First-principles data

crystal, symmetry, system, functional, valence band maximum below the vacuum level [eV]
In2Al2N3P, "Cm, no. 8", "(010) slab, thickness t = 5.3 Å", HSE, 5.96
GaAlP2, "P3m1, no. 156", "(11-20) slab, thickness t = 7.6 Å", GGA-PBEsol, 5.72